Computed values

Calculations on Ta(NtBu)(NEt2)3 adsorbed on bare Ti(0001) (adsorbed without dissociation, 0.64/nm²) with r2SCAN+rVV10 (remark: the slab's magnetism is unchecked; the slab's magnetism is probably much exaggerated; at best metastable, as a reacted form is lower in r2SCAN+rVV10) yield a d_min(Ta_ads-Ti_surf) of 2.81 Å, a d_min(C_ads-Ti_surf) of 2.55 Å, a d_min(N_ads-Ti_surf) of 2.06 Å, a d_min(H_ads-Ti_surf) of 2.02 Å, a largest adsorption-induced change in Ta-N bond length of 0.347 Å and a largest adsorption-induced change in C-H bond length of 0.114 Å.